Simulation summary

## methylated amorphous SiO2 as a model for SiOCH, with 2.8 Si–CH3 nm⁻² and 1.4 OH nm⁻², tetrakis(dimethylamido)hafnium adsorbed on a full inhibitor layer of (dimethylamino)trimethylsilane (bound by SiMe3(NMe2) + H* → SiC3H9* + C2H7N; 0.7 per nm²), 1.45 nm² supercell, gas pressure 10 Pa
transition-state theory on ωB97M-V//r2SCAN+rVV10 results
remark: not checked against measurements; one patch of a glass that a learned potential made; the slab may have a lower form; with estimated vibrations
log10 of the equilibrium fractional coverage by the intact molecule, ignoring reactions (250 °C): -6.9

## amorphous Si3N4 with 4.3 NH2 and 4.3 NH per nm², bis(cyclopentadienyl)ruthenium adsorbed on a full inhibitor layer of acetic acid (bound by AcOH + NH2* → C2H3O2* + NH3; 4.3 per nm²), 1.16 nm² cell, gas at 10 Pa
transition-state theory on optB88-vdW//r2SCAN+rVV10 results
remark: not checked against measurements; one patch of a glass that a learned potential made; the slab has a lower form; with estimated vibrations
log10 of the equilibrium fractional coverage by the intact molecule, ignoring reactions (250 °C): -4.2

## bare W(110), H2 adsorbed on a full inhibitor layer of benzaldehyde (bound by benzaldehyde → C7H5O* + ½ H2; 2.0 per nm²), 1.48 nm² cell, gas at 10 Pa
transition-state theory on optB88-vdW//r2SCAN+rVV10 results
remark: r2SCAN+rVV10 missed its lab check on layers' densities and losses
log10 of the equilibrium fractional coverage by the intact molecule, ignoring reactions (250 °C): -8.6

## bare (0001) face of ruthenium, RuO4 adsorbed on a full inhibitor layer of butanethiol (bound by BuSH → C4H9S* + ½ H2; 5.7 per nm²), 1.57 nm² supercell, gas pressure 10 Pa
transition-state theory on rev-vdW-DF2//r2SCAN+rVV10 results
remark: not checked against measurements; each molecule is taken to wait as the bound ion; it binds more strongly between the inhibitors; the adsorbed precursor is ionized, so this holds only at about one per cell; with estimated vibrations
log10 of the equilibrium fractional coverage by the intact molecule, ignoring reactions (250 °C): -2.7